First-principles data

| Crystal | Space group | Case | Functional | Result | expt. |
|---|---|---|---|---|---|
| SrHfP2 (strontium hafnium phosphide) | R-3m | Ba_Sr defect, 1 out of 7 | GGA-PBEsol | length of lattice vector a 3.860 angstrom; lattice parameter c 20.58 angstrom; mean dopant-site bond length (CN = 6) 3.036 angstrom; relative change in mean atomic volume 1.227 % | - |
| Au2AgSn intermetallic | Cmcm | - | GGA-PBEsol | length of lattice vector a 5.894 angstrom; b-axis length 10.25 angstrom; lattice parameter c 4.928 angstrom; theoretical density 13.85 g cm⁻³; mean nearest-neighbour distance 2.866 angstrom; smallest interatomic separation 2.856 angstrom | - |
| Ge3Si2Sn | P3m1 | - | GGA-PBEsol | length of lattice vector a 4.055 angstrom; lattice parameter c 9.969 angstrom; theoretical density 4.595 g cm⁻³; mean nearest-neighbour distance 2.437 angstrom; minimum interatomic distance excluding H atoms 2.391 angstrom | - |
| Al2Ga3NP4 | R3m | - | r²SCAN | length of lattice vector a 3.744 angstrom; lattice parameter c 45.62 angstrom | - |
| TlPbI3 | Cmcm | Al substituting for Pb, 1 in 6 | r²SCAN | length of lattice vector a 4.621 angstrom; b-axis length 15.16 angstrom; lattice parameter c 11.80 angstrom; mean dopant-site bond length (CN = 6) 2.974 angstrom; relative change in mean atomic volume -2.478 % | - |
| MgZnO2 | P-3m1 | - | GGA-PBEsol | length of lattice vector a 3.001 angstrom; lattice parameter c 14.69 angstrom | - |
| HfZrS4 (hafnium zirconium sulfide) | - | two-dimensional crystal | GGA-PBEsol | length of lattice vector a 3.614 angstrom; b-axis length 6.261 angstrom; mean nearest-neighbour distance 2.535 angstrom; thickness d from the bottommost to the topmost atom 2.900 angstrom; average distance d_avg from Zr to the 6 nearest atoms 2.548 angstrom | - |
| NaScAg2As2 (sodium scandium silver arsenide) | P-62m | Hf_Sc defect, 1 out of 6 | GGA-PBE | length of lattice vector a 6.984 angstrom; lattice parameter c 8.613 angstrom; mean dopant-site bond length (CN = 15) 3.217 angstrom; relative change in mean atomic volume 0.030 % | - |
| Ni3Cu3Sn2 intermetallic | Pm | Cd_Sn defect (site 2 of 2), 12.5% Cd substitution | r²SCAN | length of lattice vector a 4.602 angstrom; b-axis length 4.277 angstrom; lattice parameter c 5.343 angstrom; mean dopant-site bond length (CN = 12) 2.682 angstrom; relative change in mean atomic volume -0.219 % | - |
| Hg3Li intermetallic | P6_3/mmc | - | GGA-PBE | length of lattice vector a 6.589 angstrom; lattice parameter c 4.795 angstrom; theoretical density 11.21 g cm⁻³; mean nearest-neighbour distance 3.021 angstrom; smallest interatomic separation 3.021 angstrom | a = 6.24, c = 4.79 Å (Ni3Sn type) |
| Mg4S2SeTe | Imma | - | GGA-PBEsol | length of lattice vector a 7.700 angstrom; b-axis length 10.88 angstrom; lattice parameter c 7.703 angstrom | - |
| Ca2Cl3PSn | P4/mmm | S_P defect, 1 out of 4 | GGA-PBEsol | length of lattice vector a 5.725 angstrom; lattice parameter c 5.613 angstrom; mean dopant-site bond length (CN = 6) 2.907 angstrom; relative change in mean atomic volume 0.695 % | - |
| Ta2Mo intermetallic | Fmmm | - | GGA-PBE | length of lattice vector a 3.243 angstrom; b-axis length 4.734 angstrom; lattice parameter c 13.59 angstrom; theoretical density 14.58 g cm⁻³; mean nearest-neighbour distance 2.739 angstrom; smallest interatomic separation 2.739 angstrom | - |
| GeNiPdSi | - | film with its surfaces parallel to the (010) planes, ~12 Å thick, indexed on the ordered crystal's axes | GGA-PBE | length of lattice vector a 3.360 angstrom; b-axis length 6.032 angstrom; mean nearest-neighbour distance 2.385 angstrom; thickness d from the bottommost to the topmost atom 10.63 angstrom | - |
| MoPt intermetallic | - | film with its surfaces parallel to the (100) planes, approximately 11 Å in thickness, {0001}-oriented with respect to the parent hexagonal axes | GGA-PBE | length of lattice vector a 2.746 angstrom; b-axis length 4.962 angstrom; mean nearest-neighbour distance 2.698 angstrom; thickness d from the bottommost to the topmost atom 8.952 angstrom | - |
| Fe2Co4InAl | R-3m | - | GGA-PBEsol | length of lattice vector a 4.061 angstrom; lattice parameter c 20.08 angstrom | - |